DFT results

formula  system  theory  remark  dipole potential step (upper vacuum relative to lower vacuum) [mV]
bilayer of PtSSe (Se-Pt-S from the bottom) on GaS midway between AbbA BaC and AbbA CbA stacking  sites lettered from the bottom, anions in capitals, strained to a common lattice  rev-vdW-DF2  not checked against measurements  -809.0